Computed values

Rb2HgSiSe4 (space group I-42m) by HSE06 => lowest optical phonon at the zone centre (negative if imaginary) 37.63 cm⁻¹
CoNbGe (space group No. 186) by HSE06 => lowest optical phonon at the zone centre (negative if imaginary) 138.9 cm⁻¹